DFT results

Q: What does RPBE ΔSCF on r²SCAN+rVV10 geometries give for an O atom (bonded to 2 H, and to Al of the surface) of intact adsorbed H2O on clean (111) surface of aluminum (0.91 nm⁻² coverage) (remark: not checked against measurements)?
A: The core-level O 1s binding-energy shift (relative to O bonded to 2 H in gaseous H2O, after adding the adsorbate-free surface's work function) is -1.82 eV.

Task: estimate the r²SCAN ΔSCF on HSE06 geometries result for an O atom (bonded to 1 H at 0.98 Å, 1 Ga at 1.88 Å and 1 Zn at 2.02 Å; bonded to the added H; 2.2 Å into the amorphous InGaZnO4 from the interface) at Si on Ga's site with added H (charge +2; 2.2 Å into the amorphous InGaZnO4 from the interface) in a stack of a-Al₂O₃ on a-InGaZnO₄ (remark: atoms' shifts narrowly missed their lab check; one small model of the interface; includes a wider rearrangement of the stack).
Answer: core-level O 1s binding-energy shift (relative to the same atom without the defect) 1.82 eV

Q: What does LAK ΔSCF on r²SCAN geometries give for an O atom (of a hydroxyl; neighbours Zn at 2.03 Å (which has 5 O), In at 2.14 Å (3 O); H at 0.977 Å; 0.98 Å from the defect) at interstitial H (charge -1; as a hydroxyl; nearest metals Zn at 2.5 Å, Ga at 2.5 Å, In at 2.6 Å, In at 2.7 Å and Zn at 3.0 Å) in low-density amorphous InGaZnO₄ (5.24 g/cm³) (remark: a learned potential made the glass; metals trap two of the electrons, and in HSE06 such forms are almost never as stable as charge +1; includes a lasting rearrangement of the glass; without the cell's charged background, about 0.2 eV higher per unit of positive charge)?
A: The core-level O 1s binding-energy shift (relative to its element's mean in the defect-free film) is 0.91 eV.

Task: estimate the LAK ΔSCF on r²SCAN geometries result for an O atom (neighbours Ga at 1.95 Å (which has 4 O), In at 2.15 Å (5 O), In at 2.18 Å (5 O), In at 2.25 Å (6 O)) in amorphous In-Ga-Zn-O (In:Ga:Zn = 3:1:1) (melt-quench model no. 4, without defects) (remark: not checked against measurements; a learned potential made the glass).
Answer: core-level O 1s binding-energy shift (relative to its element's mean in the defect-free film) 0.72 eV

Q: What does r²SCAN ΔSCF give for an O atom (neighbours Ga at 1.95 Å (which has 4 O), Zn at 1.99 Å (4 O), Zn at 2.14 Å (4 O), Zn at 2.15 Å (3 O); 2.77 Å from the defect) at an O vacancy holding one H (charge -1; as H on metal; the missing O was bonded to 2 Ga and 2 Zn; nearest metals Ga at 1.8 Å, Zn at 2.6 Å, Zn at 2.8 Å, Zn at 3.3 Å and Zn at 3.4 Å) in gallium zinc oxide (amorphous, 1 Ga per 2 Zn) (remark: not checked against measurements; a learned potential made the glass; metals trap two of the electrons, and in HSE06 such forms are almost never as stable as charge +1; includes a lasting rearrangement of the glass; without the cell's charged background, about 0.2 eV higher per unit of positive charge)?
A: The core-level O 1s binding-energy shift (relative to its element's mean in the defect-free film) is -0.17 eV.

Q: What does HSE06 ΔSCF give for an O atom (bonded to 1 Ga at 1.84 Å and 2 In at 2.12 to 2.14 Å; 1.3 Å into the amorphous InGaZnO4 from the interface) in a stack of a-SiO₂ on a-InGaZnO₄ (remark: atoms' shifts narrowly missed their lab check; one small model of the interface)?
A: The core-level O 1s binding-energy shift (relative to the mean line inside the amorphous InGaZnO4) is -0.23 eV.

Task: estimate the r²SCAN ΔSCF on r²SCAN+rVV10 geometries result for an O atom (bonded to H and C; donating an H bond to O) of intact adsorbed tBuCOOH on p(2×1)-O/Mo(110) (0.5 ML, threefold hollow) (0.89 nm⁻² coverage) (remark: not checked against measurements).
Answer: core-level O 1s binding-energy shift (relative to O bonded to H and C in gaseous tBuCOOH, after adding the adsorbate-free surface's work function) -1.49 eV, initial-state part of the O 1s shift (relative to O bonded to H and C in gaseous tBuCOOH, after adding the adsorbate-free surface's work function) 1.24 eV and final-state (screening) part of the O 1s shift (relative to O bonded to H and C in gaseous tBuCOOH, after adding the adsorbate-free surface's work function) -2.73 eV

Task: estimate the PBEsol ΔSCF on r²SCAN geometries result for an O atom (bonded to 2 Hf at 2.03 to 2.04 Å and 1 Ta at 2.14 Å; 2.1 Å into the monoclinic HfO2(001) from the electrode's outer plane) in a stack of monoclinic HfO2(001) between TaC(001) electrodes (remark: atoms' shifts narrowly missed their lab check; one small model of the interface; the shift's zero is unsure by a few tenths of an eV).
Answer: core-level O 1s binding-energy shift (relative to the mean line 3 to 5.5 Å from the metal in the monoclinic HfO2(001)) -0.66 eV, initial-state part of the O 1s shift (relative to the mean line 3 to 5.5 Å from the metal in the monoclinic HfO2(001)) -0.38 eV and final-state (screening) part of the O 1s shift (relative to the mean line 3 to 5.5 Å from the metal in the monoclinic HfO2(001)) -0.28 eV

Task: estimate the HSE06 ΔSCF on r²SCAN geometries result for Ge on Al's site next to interstitial O in α-Al2O3 (space group R-3c) (charge -1, atom: O with 3 Al at 1.87 to 2.13 Å, 1 Ge at 1.88 Å and 4 O at 2.15 to 2.42 Å, part of the defect) (remark: such values missed their lab check).
Answer: core-level O 1s binding-energy shift (relative to the perfect crystal) -1.44 eV

Task: estimate the r²SCAN ΔSCF result for an O atom (neighbours Ga at 1.92 Å (which has 4 O), Zn at 1.99 Å (4 O), Zn at 2.01 Å (4 O), Zn at 2.07 Å (4 O); 2.55 Å from the defect) at an O vacancy (charge +2; the missing O was bonded to 4 Zn; nearest metals Zn at 2.2 Å, Zn at 2.3 Å, Zn at 2.5 Å, Zn at 2.6 Å and Zn at 2.7 Å) in amorphous In-Ga-Zn-O (In:Ga:Zn = 1:3:6) (remark: not checked against measurements; a learned potential made the glass; without the cell's charged background, about 0.2 eV higher per unit of positive charge).
Answer: core-level O 1s binding-energy shift (relative to its element's mean in the defect-free film) 0.62 eV

Task: estimate the HSE06 ΔSCF result for an O atom (bonded to 2 Si at 1.62 Å with an angle of 135°; 2.0 Å from the defect's centre; 3.0 Å into the amorphous SiO2 from the interface) at a Si dangling bond (backed by three O) with added F (charge 0; 3.9 Å into the amorphous SiO2 from the interface) in a stack of SiO2 on Si(001) (model 3) (remark: atoms' shifts narrowly missed their lab check; one small model of the interface).
Answer: core-level O 1s binding-energy shift (relative to the same atom without the defect) 0.28 eV

Q: What does HSE06 ΔSCF give for an O atom (bonded to 2 Al at 1.84 to 1.94 Å and 2 Zn at 2.04 to 2.09 Å; 3.1 Å from the defect's centre; 0.1 Å into the amorphous Al2O3 from the interface) at C on O's site with added H (charge 0; spin moment 1 μB; 1.4 Å into the amorphous InGaZn4O7 from the interface) in a stack of amorphous Al2O3 on amorphous InGaZn4O7 (remark: atoms' shifts narrowly missed their lab check; one small model of the interface; the mean of any spin-split line; includes a wider rearrangement of the stack; a lower structure may be missing; includes this model's interface dipole)?
A: The core-level O 1s binding-energy shift (relative to the mean line inside the amorphous InGaZn4O7 without the defect) is 0.16 eV.